Computed values

With r2SCAN, we obtain for MgIr2Ga (Fm-3m) a Drude plasma energy ħΩ_p of 7.12 eV, an rms band velocity at the Fermi level of 10.9 ×10⁵ m/s and a ρλ of 10.7 ×10⁻¹⁶ Ω m².
Calculations on CaCu2Si (R3m) with r2SCAN yield a Drude plasma energy ħΩ_p of 4.84 eV, an rms band velocity at the Fermi level of 6.26 ×10⁵ m/s, a ρλ of 14.6 ×10⁻¹⁶ Ω m², a plasma frequency along the direction where it is lowest of 2.69 eV, a Drude plasma energy (maximum over directions) of 5.62 eV and an electrical resistivity times electron mean free path (ρ·λ) for transport along the best axis of 11.4 ×10⁻¹⁶ Ω m².
With r2SCAN, we obtain for Sm3Ir2Si2 (Cmcm) a Drude plasma energy ħΩ_p of 2.66 eV, an rms band velocity at the Fermi level of 3.74 ×10⁵ m/s, a ρλ of 27.9 ×10⁻¹⁶ Ω m², a plasma frequency along the direction where it is lowest of 1.83 eV, a Drude plasma energy (maximum over directions) of 3.34 eV and an electrical resistivity times electron mean free path (ρ·λ) for transport along the best axis of 16.9 ×10⁻¹⁶ Ω m².
Calculations on NdPt3B (neodymium platinum boride) (P4mm) with r2SCAN yield a Drude plasma energy ħΩ_p of 3.78 eV, an rms band velocity at the Fermi level of 8.66 ×10⁵ m/s, a ρλ of 30.1 ×10⁻¹⁶ Ω m², a plasma frequency along the direction where it is lowest of 3.73 eV, a Drude plasma energy (maximum over directions) of 3.88 eV and an electrical resistivity times electron mean free path (ρ·λ) for transport along the best axis of 28.0 ×10⁻¹⁶ Ω m².
With r2SCAN, we obtain for BaPt2Ge2 (barium platinum germanide) (I4/mmm) a Drude plasma energy ħΩ_p of 5.21 eV, an rms band velocity at the Fermi level of 7.12 ×10⁵ m/s, a ρλ of 14.2 ×10⁻¹⁶ Ω m², a plasma frequency along the direction where it is lowest of 2.79 eV, a Drude plasma energy (maximum over directions) of 6.07 eV and an electrical resistivity times electron mean free path (ρ·λ) for transport along the best axis of 10.9 ×10⁻¹⁶ Ω m².
Calculations on Pt9Ga3B4 (P-62c) with r2SCAN yield a Drude plasma energy ħΩ_p of 3.76 eV, an rms band velocity at the Fermi level of 5.14 ×10⁵ m/s, a ρλ of 19.7 ×10⁻¹⁶ Ω m², a plasma frequency along the direction where it is lowest of 2.48 eV, a Drude plasma energy (maximum over directions) of 5.48 eV and an electrical resistivity times electron mean free path (ρ·λ) for transport along the best axis of 9.95 ×10⁻¹⁶ Ω m².
With r2SCAN, we obtain for the Ca-Au-Ga compound Ca2Au3Ga (Fmmm) a Drude plasma energy ħΩ_p of 4.99 eV, an rms band velocity at the Fermi level of 6.68 ×10⁵ m/s, a ρλ of 15.1 ×10⁻¹⁶ Ω m², a plasma frequency along the direction where it is lowest of 4.93 eV, a Drude plasma energy (maximum over directions) of 5.05 eV and an electrical resistivity times electron mean free path (ρ·λ) for transport along the best axis of 13.8 ×10⁻¹⁶ Ω m².
With r2SCAN, we obtain for Ta4NiB (tantalum nickel boride) (P4/mcc) a Drude plasma energy ħΩ_p of 2.62 eV, an rms band velocity at the Fermi level of 3.02 ×10⁵ m/s, a ρλ of 23.8 ×10⁻¹⁶ Ω m², a plasma frequency along the direction where it is lowest of 2.29 eV, a Drude plasma energy (maximum over directions) of 3.20 eV and an electrical resistivity times electron mean free path (ρ·λ) for transport along the best axis of 16.9 ×10⁻¹⁶ Ω m².
With r2SCAN, we obtain for the La-Sc compound LaSc3 (Imm2) a Drude plasma energy ħΩ_p of 2.16 eV, an rms band velocity at the Fermi level of 1.80 ×10⁵ m/s, a ρλ of 20.7 ×10⁻¹⁶ Ω m², a plasma frequency along the direction where it is lowest of 1.82 eV, a Drude plasma energy (maximum over directions) of 2.45 eV and an electrical resistivity times electron mean free path (ρ·λ) for transport along the best axis of 16.8 ×10⁻¹⁶ Ω m².
Calculations on the Y-Cu-Ga-Al compound Y2Cu4Ga3Al (P-4m2) with r2SCAN yield a Drude plasma energy ħΩ_p of 5.89 eV, an rms band velocity at the Fermi level of 7.17 ×10⁵ m/s, a ρλ of 10.7 ×10⁻¹⁶ Ω m², a plasma frequency along the direction where it is lowest of 5.72 eV, a Drude plasma energy (maximum over directions) of 5.97 eV and an electrical resistivity times electron mean free path (ρ·λ) for transport along the best axis of 9.93 ×10⁻¹⁶ Ω m².
Calculations on FrKTe4 (francium potassium telluride) (P4/mmm) with r2SCAN+rVV10 yield a Drude plasma energy ħΩ_p of 6.58 eV, an rms band velocity at the Fermi level of 15.7 ×10⁵ m/s, a ρλ of 18.7 ×10⁻¹⁶ Ω m², a plasma frequency along the direction where it is lowest of 0.38 eV, a Drude plasma energy (maximum over directions) of 8.05 eV and an electrical resistivity times electron mean free path (ρ·λ) for transport along the best axis of 12.5 ×10⁻¹⁶ Ω m².
Calculations on the Sc-Rh-Ag compound Sc2RhAg (P4/mmm) with r2SCAN yield a Drude plasma energy ħΩ_p of 5.53 eV, an rms band velocity at the Fermi level of 6.03 ×10⁵ m/s, a ρλ of 9.95 ×10⁻¹⁶ Ω m², a plasma frequency along the direction where it is lowest of 4.63 eV, a Drude plasma energy (maximum over directions) of 5.92 eV and an electrical resistivity times electron mean free path (ρ·λ) for transport along the best axis of 8.78 ×10⁻¹⁶ Ω m².
Calculations on La8RuIrPd2 (P2/m) with r2SCAN yield a Drude plasma energy ħΩ_p of 2.40 eV, an rms band velocity at the Fermi level of 2.94 ×10⁵ m/s, a ρλ of 26.8 ×10⁻¹⁶ Ω m², a plasma frequency along the direction where it is lowest of 2.10 eV, a Drude plasma energy (maximum over directions) of 2.87 eV and an electrical resistivity times electron mean free path (ρ·λ) for transport along the best axis of 18.8 ×10⁻¹⁶ Ω m².
Calculations on Ca3LaAu2 (Pmc21) with r2SCAN yield a Drude plasma energy ħΩ_p of 1.95 eV, an rms band velocity at the Fermi level of 2.62 ×10⁵ m/s, a ρλ of 37.2 ×10⁻¹⁶ Ω m², a plasma frequency along the direction where it is lowest of 1.42 eV, a Drude plasma energy (maximum over directions) of 2.56 eV and an electrical resistivity times electron mean free path (ρ·λ) for transport along the best axis of 24.6 ×10⁻¹⁶ Ω m².
With r2SCAN, we obtain for the Mn-Fe-Co compound Mn5FeCo4 (P4/mmm) a Drude plasma energy ħΩ_p of 3.21 eV, an rms band velocity at the Fermi level of 2.63 ×10⁵ m/s, a ρλ of 14.9 ×10⁻¹⁶ Ω m², a plasma frequency along the direction where it is lowest of 2.73 eV, a Drude plasma energy (maximum over directions) of 3.42 eV and an electrical resistivity times electron mean free path (ρ·λ) for transport along the best axis of 12.7 ×10⁻¹⁶ Ω m².
With r2SCAN, we obtain for the Pt-Cu-Zn compound Pt5Cu6Zn (Immm) a Drude plasma energy ħΩ_p of 5.18 eV, an rms band velocity at the Fermi level of 6.05 ×10⁵ m/s, a ρλ of 12.0 ×10⁻¹⁶ Ω m², a plasma frequency along the direction where it is lowest of 4.65 eV, a Drude plasma energy (maximum over directions) of 5.98 eV and an electrical resistivity times electron mean free path (ρ·λ) for transport along the best axis of 9.25 ×10⁻¹⁶ Ω m².
With r2SCAN, we obtain for ScMgZr2C (scandium magnesium zirconium carbide) (P4/mmm) a Drude plasma energy ħΩ_p of 3.09 eV, an rms band velocity at the Fermi level of 3.92 ×10⁵ m/s, a ρλ of 20.6 ×10⁻¹⁶ Ω m², a plasma frequency along the direction where it is lowest of 2.86 eV, a Drude plasma energy (maximum over directions) of 3.21 eV and an electrical resistivity times electron mean free path (ρ·λ) for transport along the best axis of 19.3 ×10⁻¹⁶ Ω m².
Calculations on the Ni-Rh-Pt compound Ni2RhPt (I4/mmm) with r2SCAN yield a Drude plasma energy ħΩ_p of 6.60 eV, an rms band velocity at the Fermi level of 4.21 ×10⁵ m/s, a ρλ of 5.70 ×10⁻¹⁶ Ω m², a plasma frequency along the direction where it is lowest of 6.27 eV, a Drude plasma energy (maximum over directions) of 6.76 eV and an electrical resistivity times electron mean free path (ρ·λ) for transport along the best axis of 5.50 ×10⁻¹⁶ Ω m².
Calculations on the V-Co-Rh compound VCoRh (Cm) with r2SCAN yield a Drude plasma energy ħΩ_p of 3.40 eV, an rms band velocity at the Fermi level of 2.90 ×10⁵ m/s, a ρλ of 13.5 ×10⁻¹⁶ Ω m², a plasma frequency along the direction where it is lowest of 3.00 eV, a Drude plasma energy (maximum over directions) of 3.62 eV and an electrical resistivity times electron mean free path (ρ·λ) for transport along the best axis of 12.2 ×10⁻¹⁶ Ω m².
Calculations on the Mg-Ti-Zn compound Mg5TiZn6 (Cmmm) with r2SCAN yield a Drude plasma energy ħΩ_p of 4.20 eV, an rms band velocity at the Fermi level of 5.39 ×10⁵ m/s, a ρλ of 16.9 ×10⁻¹⁶ Ω m², a plasma frequency along the direction where it is lowest of 3.86 eV, a Drude plasma energy (maximum over directions) of 4.73 eV and an electrical resistivity times electron mean free path (ρ·λ) for transport along the best axis of 14.6 ×10⁻¹⁶ Ω m².
With r2SCAN, we obtain for the Ca-Ir-Pd-Ga compound Ca2Ir3PdGa4 (P-4m2) a Drude plasma energy ħΩ_p of 4.05 eV, an rms band velocity at the Fermi level of 5.76 ×10⁵ m/s, a ρλ of 17.9 ×10⁻¹⁶ Ω m², a plasma frequency along the direction where it is lowest of 3.41 eV, a Drude plasma energy (maximum over directions) of 4.33 eV and an electrical resistivity times electron mean free path (ρ·λ) for transport along the best axis of 15.5 ×10⁻¹⁶ Ω m².
With r2SCAN, we obtain for the Sc-Pt-Al compound Sc4Pt5Al (P4/mmm) a Drude plasma energy ħΩ_p of 5.77 eV, an rms band velocity at the Fermi level of 7.09 ×10⁵ m/s, a ρλ of 11.0 ×10⁻¹⁶ Ω m², a plasma frequency along the direction where it is lowest of 3.37 eV, a Drude plasma energy (maximum over directions) of 6.65 eV and an electrical resistivity times electron mean free path (ρ·λ) for transport along the best axis of 8.68 ×10⁻¹⁶ Ω m².
Calculations on C1 P1 Zr2 (P6_3/mmc) with r2SCAN yield a Drude plasma energy ħΩ_p of 4.25 eV, an rms band velocity at the Fermi level of 5.08 ×10⁵ m/s, a ρλ of 14.2 ×10⁻¹⁶ Ω m², a plasma frequency along the direction where it is lowest of 2.07 eV, a Drude plasma energy (maximum over directions) of 4.99 eV and an electrical resistivity times electron mean free path (ρ·λ) for transport along the best axis of 10.2 ×10⁻¹⁶ Ω m².
With r2SCAN, we obtain for the Hf-Nb-Fe compound HfNb2Fe (Cmcm) a Drude plasma energy ħΩ_p of 3.52 eV, an rms band velocity at the Fermi level of 3.00 ×10⁵ m/s, a ρλ of 13.1 ×10⁻¹⁶ Ω m², a plasma frequency along the direction where it is lowest of 2.75 eV, a Drude plasma energy (maximum over directions) of 4.68 eV and an electrical resistivity times electron mean free path (ρ·λ) for transport along the best axis of 7.72 ×10⁻¹⁶ Ω m².